orthorhombic cobalt palladium zirconium silicide Co<sub>3</sub>PdZr<sub>2</sub>Si<sub>4</sub> [C222] was studied in TPSS (remark: doubtful: it includes the strain energy of another functional's geometry), where its formation energy from the elements equals -0.81 eV/atom. Sb substituting for Bi in CaBiS2Cl [C2/m] (1 in 6) was studied in r²SCAN, where its substitutional energy equals 0.32 eV. Within LDA, tetragonal Ag-Cu compound Ag<sub>5</sub>Cu<sub>4</sub>(101) surface [I4/mmm] (11.3 Å thin film) is found to have a work function φ of 4.71 eV. Within PBEsol, Nb4NiPt [P2/m] is found to have a cell volume per atom of 15.8 Å³/atom. Within PET-MAD-S 1.6 (machine-learned potential), orthorhombic Ti<sub>2</sub>PtSiGe [Pmc2<sub>1</sub>] is found to have a shear sound speed (polycrystalline) of 3.056 km/s and a Debye temperature derived from elastic moduli of 407.7 K. orthorhombic titanium tantalum germanide Ti<sub>2</sub>TaGe<sub>6</sub> [C222] was studied in PET-OMAD-S (machine-learned potential), where its cell volume per atom equals 15.6 Å³/atom. Within WC, orthorhombic Sr-Mg-In compound SrMg<sub>2</sub>In<sub>6</sub> [Immm] is found to have a density of states within about 0.2 eV of the Fermi energy of 0.348 states/eV per atom. Within HSE06, a neutral hydrogen interstitial in tetragonal La-Pt-Au-Sn compound La<sub>2</sub>Pt<sub>4</sub>AuSn<sub>3</sub> [P-4m2] (30-atom cell, chemical potentials of the pure elements) (remark: doubtful: it includes the strain energy of another functional's geometry) is found to have an E<sub>form</sub> of 0.05 eV. monoclinic ordered Mg<sub>0.5</sub>Zn<sub>0.5</sub>S<sub>0.75</sub>Te<sub>0.25</sub>(010) surface [Cm] (4.0 Å thin film) was studied in rev-vdW-DF2 (remark: doubtful: it includes the strain energy of another functional's geometry), where its surface formation energy equals 0.42 J/m^2. Pt substituting for Ti in TiRuO3 [P21/m] (1 in 8) was studied in HSE06 (remark: doubtful), where its calculated largest gap near E<sub>F</sub> equals 1.273 eV. monoclinic Cs<sub>6</sub>Li<sub>9</sub>SBr<sub>14</sub> [Cm] was studied in LDA, where its maximum local spin moment equals 0.374 Bohr magnetons. Within r²SCAN, a substitutional rhodium impurity at the titanium site (3-fold site) in rhombohedral titanium carbide Ti<sub>8</sub>C<sub>5</sub> [R-3m] (site fraction 1/16) is found to have a density of states within about 0.4 eV of the Fermi energy of 0.505 states/eV per atom. tetragonal Ag-Cu compound Ag<sub>3</sub>Cu(101) surface [P4/nmm] (8.4 Å thin film) was studied in vdW-DF-C09 (remark: doubtful: it includes the strain energy of another functional's geometry), where its surface formation energy equals 1.64 J/m^2. The (001) surface of NbMoSi [Pnma] (4.0 Å film) was studied in r²SCAN+rVV10, where its calculated VBM–CBM gap equals 0.00 eV. tetragonal Nb-Ru compound Nb<sub>5</sub>Ru [P4/mmm] was studied in PBEsol, where its density of states within about 0.2 eV of the Fermi energy equals 0.728 states/eV per atom, its Hill shear modulus equals 56.96 GPa, its isotropic Young's modulus in the Voigt–Reuss–Hill (VRH) scheme equals 156.6 GPa, its elastic modulus C<sub>11</sub> equals 300.8 GPa, its elastic modulus C<sub>12</sub> equals 185.9 GPa and its elastic modulus C<sub>13</sub> equals 142.8 GPa. A neutral aluminum-site vacancy (site 2 of 5) in monoclinic GaAl<sub>5</sub>P<sub>3</sub>As<sub>3</sub> [Pm] (cell size N<sub>atoms</sub> = 24) was studied in r²SCAN, where its calculated largest gap near E<sub>F</sub> equals 1.132 eV and its calculated E<sub>LUMO</sub> − E<sub>HOMO</sub> equals 0.000 eV. tetragonal Rh-Ga compound RhGa<sub>3</sub>(100) surface [P4<sub>2</sub>/mnm] (6.5 Å thin film) was studied in HSE06, where its work function φ equals 4.34 eV. Within r²SCAN, monoclinic ordered Sr<sub>0.2</sub>Ca<sub>0.8</sub>S [C2/m] (remark: doubtful) is found to have a m<sub>e</sub>* of 0.42 m_e. Within HSE06, a Li2RbF3(100) slab [Immm, orthorhombic] (slab thickness = 5.8 Å) is found to have a ⟨d<sub>NN</sub>⟩ of 2.022 Å, a slab thickness d between the centres of the outermost atoms of 4.000 Å and a min. internuclear distance of 1.796 Å. Within HSE06, a neutral lanthanum-site vacancy (next to 1 La, 12 Ni and 3 Y) in monoclinic La-Y-Ni compound La<sub>3</sub>YNi<sub>8</sub> [Cm] (cell size N<sub>atoms</sub> = 36) is found to have a density of states within about 0.4 eV of the Fermi energy of 0.439 states/eV per atom. V substituting for Ru in B2 RuAl [Pm-3m] (1 in 16) was studied in BEEF-vdW, where its density of states within about 0.4 eV of the Fermi energy equals 0.664 states/eV per atom. Within rMS-RPBEl, trigonal manganese gallium silicide Mn<sub>2</sub>Ga<sub>2</sub>Si(0001) surface [P-3m1] (10.0 Å thin film) is found to have a work function φ of 4.30 eV. Cs2AgPbBr3Cl3 [Fmm2] was studied in HSE06 (remark: doubtful: the cell and its end members may not have kept one structure), where its ΔH<sub>mix</sub> relative to Cs<sub>2</sub>AgPbCl<sub>6</sub> (I4/m) and Cs<sub>2</sub>AgPbBr<sub>6</sub> (I4/m) equals 3.925 meV atom⁻¹. monoclinic yttrium indium selenide YInSe<sub>3</sub>(100) surface [P2<sub>1</sub>/m] (7.0 Å thin film) was studied in r²SCAN, where its ionization potential equals 5.90 eV. Within r²SCAN, rhombohedral manganese antimonide Mn<sub>3</sub>Sb<sub>2</sub>(10-11) surface [R-3m] (13.4 Å thin film) (remark: doubtful) is found to have a surface formation energy of 0.60 J/m^2. Within r²SCAN, a 2D sheet of rhombohedral cobalt selenide CoSe [R-3m] (4 ML) is found to have a work function φ of 4.48 eV. monoclinic ordered Mg<sub>0.5</sub>Cd<sub>0.5</sub>Se<sub>0.75</sub>Te<sub>0.25</sub> [C2] was studied in PBEsol, where its Hill shear modulus equals 14.36 GPa, its isotropic Young's modulus in the Voigt–Reuss–Hill (VRH) scheme equals 39.03 GPa and its Poisson's ratio (Hill) equals 0.359. tetragonal iron antimonide Fe<sub>5</sub>Sb<sub>4</sub>(110) surface [I4/m] (13.1 Å thin film) was studied in PBEsol+DMFT, where its calculated VBM–CBM gap equals 0.00 eV. Within MEAM (force field), orthorhombic Ti-Pd compound Ti<sub>2</sub>Pd<sub>3</sub>(100) surface [Cmcm] (7.0 Å thin film) (remark: doubtful) is found to have a surface formation energy of 2.02 J/m^2. Within PBEsol, Sr2Pd3Ge [R-3m] is found to have a density of states within about 0.4 eV of the Fermi energy of 0.429 states/eV per atom. A neutral tellurium self-interstitial in tetragonal ordered Cd<sub>0.2</sub>Zn<sub>0.8</sub>Te [I-4] (30-atom cell, chemical potentials of the pure elements) was studied in HSE06 (remark: doubtful: it includes the strain energy of another functional's geometry), where its E<sub>form</sub> equals 2.49 eV. A neutral palladium-site vacancy in tetragonal Fe-Co-Pd-Ni compound FeCo<sub>2</sub>PdNi<sub>4</sub> [P-4m2] (cell size N<sub>atoms</sub> = 32) was studied in r²SCAN, where its density of states within about 0.4 eV of the Fermi energy equals 0.834 states/eV per atom, its near-E<sub>F</sub> spin polarization equals -66.81 %, its total spin magnetic moment of the cell equals 39.57 Bohr magnetons and its maximum local spin moment equals 3.086 Bohr magnetons.